DFT results

| crystal | case | theory | remark | result |
|---|---|---|---|---|
| dissociation of adsorbed CH3CH(CH3)CH3 into CH3CH(CH2)CH3* and H* on Al-terminated NiAl(100) | - | harmonic transition-state theory on r2SCAN+rVV10//rev-vdW-DF2 | the same calculation in rev-vdW-DF2 missed its lab check on barriers | decadic logarithm of the forward rate coefficient in s⁻¹ at 200 °C 2.3; decadic logarithm of the forward rate coefficient in s⁻¹ at 300 °C 4.0; decadic logarithm of the forward rate coefficient in s⁻¹ at 400 °C 5.2; log10 kb (s⁻¹ per site, unit coverages) at 300 °C -1.7; log10 of the reaction probability per incident gas molecule at 300 °C -7.9 |
| reaction Cu(CF3C(O)CC(CF3)O)(cod)* → Cu(cod)* + CF3C(O)CC(CF3)O* on Al-terminated θ-CuAl2(001) | cod: 1,5-cyclooctadiene | harmonic transition-state theory on optB88-vdW//rev-vdW-DF2 | the same calculation in rev-vdW-DF2 missed its lab check on barriers | decadic logarithm of the forward rate coefficient in s⁻¹ at 200 °C 11.1; decadic logarithm of the forward rate coefficient in s⁻¹ at 300 °C 11.4; log10 kb (s⁻¹ per site, unit coverages) at 300 °C 5.4 |
| reaction Cu(CF3C(O)CC(CF3)O)(hfac)* → Cu(hfac)* + CF3C(O)CC(CF3)O* on Al/Cu-terminated η2-CuAl(001) (axes b < c < a) | hfac: hexafluoroacetylacetonate | harmonic transition-state theory on rev-vdW-DF2 | this method missed its lab check on barriers; only an estimate, as no saddle converged | decadic logarithm of the forward rate coefficient in s⁻¹ at 200 °C 6.0; decadic logarithm of the forward rate coefficient in s⁻¹ at 300 °C 7.2; decadic logarithm of the forward rate coefficient in s⁻¹ at 400 °C 8.0; log10 kb (s⁻¹ per site, unit coverages) at 300 °C 1.4 |
| surface reaction SiH3Cl* → SiH2Cl* + H* on the (110) face of CsCl-type RuSi with mixed Ru–Si termination and 6.2 preadsorbed CO per nm² | lateral cell area: 0.97 nm² | harmonic transition-state theory on rev-vdW-DF2 | this method missed its lab check on clean surfaces' barriers; it may split as it lands | decadic logarithm of the forward rate coefficient in s⁻¹ at 200 °C 6.5; decadic logarithm of the forward rate coefficient in s⁻¹ at 300 °C 7.6; decadic logarithm of the forward rate coefficient in s⁻¹ at 400 °C 8.5 |
| reaction Al(C2H5)3* → Al(C2H5)2* + C2H5* on Al-terminated γ-TiAl(110) precovered with 8.8 Cl per nm² | lateral cell area: 1.37 nm² | harmonic transition-state theory on RPBE//rev-vdW-DF2 | the surface itself rearranges; the layer rearranges into a lower form than its reference; an adsorbed state may be short-lived; counts from the reactant's rearranged layer; the top may be too high, as its layer is in a higher form than the reactant's; the search may have missed a lower arrangement of the layer; may include a further rebuilding of the surface; the layer is metastable; may be too fast, as any rise to the separated fragments isn't counted; the reactant is unbound in this method, so this means little | decadic logarithm of the forward rate coefficient in s⁻¹ at 200 °C 5.4; decadic logarithm of the forward rate coefficient in s⁻¹ at 300 °C 6.5; decadic logarithm of the forward rate coefficient in s⁻¹ at 400 °C 7.2 |
| reaction Ru(EtCp)* + H* → Ru* + EtCpH* on Ru(10-15) | EtCpH: 1-ethylcyclopentadiene | harmonic transition-state theory on r2SCAN+rVV10//rev-vdW-DF2 | the same calculation in rev-vdW-DF2 missed its lab check on barriers; an adsorbate's ring lies on the surface, and has nearly left its metal; the saddle is only one stage's, and another may be higher; DFT didn't follow the whole path | 200 °C forward rate constant per site at unit coverages, log10(k/s⁻¹) -7.4; 300 °C forward rate constant per site at unit coverages, log10(k/s⁻¹) -3.7; 400 °C forward rate constant per site at unit coverages, log10(k/s⁻¹) -1.1 |
| the reaction Si2Cl6* → 2 SiCl3* on Si-terminated CoSi2(111) precovered with 1.8 PF3 per nm² | 1.12 nm² cell | harmonic transition-state theory on r2SCAN+rVV10//rev-vdW-DF2 | the same calculation in rev-vdW-DF2 missed its lab check on clean surfaces' barriers; a lower path, on which other bonds change too, may exist; only an estimate, as no saddle converged; may be too fast, as any rise to the separated fragments isn't counted | decadic logarithm of the forward rate coefficient in s⁻¹ at 200 °C -12.6; decadic logarithm of the forward rate coefficient in s⁻¹ at 300 °C -8.3; decadic logarithm of the forward rate coefficient in s⁻¹ at 400 °C -5.3; log10 of the reactive sticking probability at 300 °C, assuming no blocking by the layer -20.1 |
| CF3C(O)2CHC(CF3)O(ads) → hfac(ads) + O(ads) step on the Rh(100) surface | hfac: hexafluoroacetylacetonate | harmonic transition-state theory on RPBE//rev-vdW-DF2 | the barrier may be too low, as DFT didn't follow the whole path | decadic logarithm of the forward rate coefficient in s⁻¹ at 200 °C 9.3; decadic logarithm of the forward rate coefficient in s⁻¹ at 300 °C 10.0; decadic logarithm of the forward rate coefficient in s⁻¹ at 400 °C 10.5; log10 kb (s⁻¹ per site, unit coverages) at 300 °C 2.6 |
| dissociation of adsorbed CHCHC into adsorbed CHC and CH on the Al-terminated (110) surface of D0₂₃ ZrAl3 | - | harmonic transition-state theory on RPBE//rev-vdW-DF2 | - | decadic logarithm of the forward rate coefficient in s⁻¹ at 200 °C -1.5; decadic logarithm of the forward rate coefficient in s⁻¹ at 300 °C 1.1; decadic logarithm of the forward rate coefficient in s⁻¹ at 400 °C 2.9; log10 kb (s⁻¹ per site, unit coverages) at 300 °C 5.5 |
| transfer of a CH3CH(CH2)CH3 ligand from adsorbed Al(CH3CH(CH2)CH3)2(EtCp) to the Al-terminated Ni2Al3(10-11) surface, leaving Al(CH3CH(CH2)CH3)(EtCp)* | - | harmonic transition-state theory on optB88-vdW//rev-vdW-DF2 | the same calculation in rev-vdW-DF2 missed its lab check on barriers; an adsorbate's ring lies on the surface, and has nearly left its metal; the barrier may be too low, as DFT didn't follow the whole path | decadic logarithm of the forward rate coefficient in s⁻¹ at 200 °C 5.0; decadic logarithm of the forward rate coefficient in s⁻¹ at 300 °C 6.3; decadic logarithm of the forward rate coefficient in s⁻¹ at 400 °C 7.2; log10 kb (s⁻¹ per site, unit coverages) at 300 °C 1.3 |
| the reaction MoO2Br2* + SiI3* → MoO2Br* + SiBrI3* on Si-terminated hexagonal MoSi2(10-11) | - | harmonic transition-state theory on r2SCAN+rVV10//rev-vdW-DF2 | the same calculation in rev-vdW-DF2 missed its lab check on barriers; the surface itself rearranges; an adsorbate has partly split; close to its periodic image, so may depend on the cell's size; further bonds break past the saddle | 200 °C forward rate constant per site at unit coverages, log10(k/s⁻¹) -2.6; 300 °C forward rate constant per site at unit coverages, log10(k/s⁻¹) 0.0; 400 °C forward rate constant per site at unit coverages, log10(k/s⁻¹) 1.8 |
| TiSi2(131) surface step SiBrN(CH3)2(ad) → SiN(CH3)2(ad) + Br(ad) (Strukturbericht C54, Si/Ti-terminated, cell edges a < b < c) | - | harmonic transition-state theory on rev-vdW-DF2 | this method missed its lab check on barriers; a pose with a barely broken bond is lower; an earlier saddle may be higher | decadic logarithm of the forward rate coefficient in s⁻¹ at 200 °C 11.2; decadic logarithm of the forward rate coefficient in s⁻¹ at 300 °C 11.7; decadic logarithm of the forward rate coefficient in s⁻¹ at 400 °C 12.1 |
| reaction SiH3Cl* → SiH3* + Cl* on Si-terminated PtSi(011) (axes b < a < c) precovered with 6.3 Cl per nm² | lateral cell area: 1.58 nm² | harmonic transition-state theory on r2SCAN+rVV10//rev-vdW-DF2 | the same calculation in rev-vdW-DF2 missed its lab check on clean surfaces' barriers; the surface itself rearranges | decadic logarithm of the forward rate coefficient in s⁻¹ at 200 °C -9.5; decadic logarithm of the forward rate coefficient in s⁻¹ at 300 °C -5.9; decadic logarithm of the forward rate coefficient in s⁻¹ at 400 °C -3.3; log10 of the reactive sticking probability at 300 °C, assuming no blocking by the layer -19.4 |
| elementary step CH3CH2I* → C2H5* + I* on CO-covered Ir(111) with 7.8 preadsorbed CO per nm² | lateral cell area: 1.03 nm² | harmonic transition-state theory on rev-vdW-DF2 | this method missed its lab check on clean surfaces' barriers; the layer rearranges into a higher form than its reference, and a lower one may exist; the barrier may be too high, as the path starts above the reactants' lowest state; further bonds break past the saddle | decadic logarithm of the forward rate coefficient in s⁻¹ at 200 °C 5.0; decadic logarithm of the forward rate coefficient in s⁻¹ at 300 °C 6.2; decadic logarithm of the forward rate coefficient in s⁻¹ at 400 °C 7.1; log10 kb (s⁻¹ per site, unit coverages) at 300 °C 0.7 |
| reaction Ni(Cp)* → Ni* + (Cp)* on Ni/Si-terminated NiSi(111) precovered with 10.4 O per nm² | lateral cell area: 1.16 nm² | harmonic transition-state theory on RPBE//rev-vdW-DF2 | the surface itself rearranges; the layer rearranges into a lower form than its reference; an adsorbed state may be short-lived; the layer has a lower arrangement that the search missed; the saddle has no imaginary mode on a rigid slab; counts from the reactant's rearranged layer; the top may be too high, as its layer is in a higher form than the reactant's; the search may have missed a lower arrangement of the layer; may include a further rebuilding of the surface | decadic logarithm of the forward rate coefficient in s⁻¹ at 200 °C 9.5; decadic logarithm of the forward rate coefficient in s⁻¹ at 300 °C 10.0; decadic logarithm of the forward rate coefficient in s⁻¹ at 400 °C 10.4 |
| reaction Mo(CH2CHCH2)Cp(CO)2* → Mo(CH2CHCH2)(CO)2* + (Cp)* on Mo(321) precovered with 10.8 H per nm² | lateral cell area: 1.67 nm² | harmonic transition-state theory on r2SCAN+rVV10//rev-vdW-DF2 | the same calculation in rev-vdW-DF2 missed its lab check on clean surfaces' barriers; an adsorbate's ring lies on the surface, and has nearly left its metal; the barrier may be too high, as the path starts above the reactants' lowest state; may be too fast, as any rise to the separated fragments isn't counted | decadic logarithm of the forward rate coefficient in s⁻¹ at 200 °C 8.0; decadic logarithm of the forward rate coefficient in s⁻¹ at 300 °C 9.0; decadic logarithm of the forward rate coefficient in s⁻¹ at 400 °C 9.7 |
| SiH2I2* → SiH2I* + I* on Si/Ti-terminated Ti5Si3(0001) | - | harmonic transition-state theory on r2SCAN+rVV10//rev-vdW-DF2 | the same calculation in rev-vdW-DF2 missed its lab check on barriers; run without spin, with rev-vdW-DF2's change with spin added; the program warned about an electronic state; an adsorbate has partly split; it probably has a faster way to split | decadic logarithm of the forward rate coefficient in s⁻¹ at 200 °C 8.9; decadic logarithm of the forward rate coefficient in s⁻¹ at 300 °C 9.5; decadic logarithm of the forward rate coefficient in s⁻¹ at 400 °C 9.9 |
| the reaction AlH(CH3)2* → Al(CH3)2* + H* on Al-terminated RuAl(100) precovered with 2.5 (EtCp) per nm² | 1.61 nm² cell | harmonic transition-state theory on rev-vdW-DF2 | this method missed its lab check on clean surfaces' barriers; the layer rearranges into a higher form than its reference, and a lower one may exist; the search may have missed a lower arrangement of the layer | decadic logarithm of the forward rate coefficient in s⁻¹ at 200 °C -1.6; decadic logarithm of the forward rate coefficient in s⁻¹ at 300 °C 1.0; decadic logarithm of the forward rate coefficient in s⁻¹ at 400 °C 2.8; log10 of the reactive sticking probability at 300 °C, assuming no blocking by the layer -8.4 |
| splitting of adsorbed SiClF2 into adsorbed SiClF and one fluorine adatom on the silicon-terminated (210) face of HfSi (axis lengths b < c < a) | - | harmonic transition-state theory on r2SCAN+rVV10//rev-vdW-DF2 | the same calculation in rev-vdW-DF2 missed its lab check on barriers | decadic logarithm of the forward rate coefficient in s⁻¹ at 200 °C 8.6; decadic logarithm of the forward rate coefficient in s⁻¹ at 300 °C 9.4; decadic logarithm of the forward rate coefficient in s⁻¹ at 400 °C 9.9; log10 kb (s⁻¹ per site, unit coverages) at 300 °C 9.3 |
| decomposition of surface-bound Mo(OH)Cl4 to surface-bound MoCl4 and OH on silicon-terminated Mo5Si3(110) | - | harmonic transition-state theory on optB88-vdW//rev-vdW-DF2 | the same calculation in rev-vdW-DF2 missed its lab check on barriers | decadic logarithm of the forward rate coefficient in s⁻¹ at 200 °C 10.8; decadic logarithm of the forward rate coefficient in s⁻¹ at 300 °C 11.2; decadic logarithm of the forward rate coefficient in s⁻¹ at 400 °C 11.6 |
| Ta(CH3)3Cl2(a) → Ta(CH3)2Cl2(a) + CH3(a) on Al-terminated Al3Ta(110) with 3.6 adsorbed CH3CH(CH2)CH3 per nm² | lateral cell area: 1.4 nm² | harmonic transition-state theory on rev-vdW-DF2 | this method missed its lab check on clean surfaces' barriers; may be too fast, as any rise to the separated fragments isn't counted; DFT didn't follow the whole path | decadic logarithm of the forward rate coefficient in s⁻¹ at 200 °C -0.6; decadic logarithm of the forward rate coefficient in s⁻¹ at 300 °C 1.6; decadic logarithm of the forward rate coefficient in s⁻¹ at 400 °C 3.1; log10 of the reactive sticking probability at 300 °C, assuming no blocking by the layer -12.5 |
| reaction SiHCl3* → SiHCl2* + Cl* on Si-terminated IrSi(011) (axes b < a < c) precovered with 3.8 PF3 per nm² | lateral cell area: 1.57 nm² | harmonic transition-state theory on rev-vdW-DF2 | this method missed its lab check on clean surfaces' barriers; a lower path, on which other bonds change too, may exist; may be too fast, as any rise to the separated fragments isn't counted | decadic logarithm of the forward rate coefficient in s⁻¹ at 200 °C -1.0; decadic logarithm of the forward rate coefficient in s⁻¹ at 300 °C 1.2; decadic logarithm of the forward rate coefficient in s⁻¹ at 400 °C 2.8; log10 of the reactive sticking probability at 300 °C, assuming no blocking by the layer -12.1 |
| the reaction HCl* → Cl* + H* on Si-terminated NbSi2(10-12) precovered with 5.2 Cl per nm² | 1.53 nm² cell | harmonic transition-state theory on RPBE//rev-vdW-DF2 | - | decadic logarithm of the forward rate coefficient in s⁻¹ at 200 °C 8.6; decadic logarithm of the forward rate coefficient in s⁻¹ at 300 °C 9.3; decadic logarithm of the forward rate coefficient in s⁻¹ at 400 °C 9.7; log10 kb (s⁻¹ per site, unit coverages) at 300 °C 1.1 |
| reaction HfH(cyclo[CCHCHCHCH])Cp(NH)Cl* → Hf(cyclo[CCHCHCHCH])Cp(NH)Cl* + H* on Hf/N-terminated HfN(100) | - | harmonic transition-state theory on RPBE//rev-vdW-DF2 | the saddle has no imaginary mode on a rigid slab | decadic logarithm of the forward rate coefficient in s⁻¹ at 200 °C 2.0; decadic logarithm of the forward rate coefficient in s⁻¹ at 300 °C 3.9; decadic logarithm of the forward rate coefficient in s⁻¹ at 400 °C 5.1; log10 kb (s⁻¹ per site, unit coverages) at 300 °C 7.6 |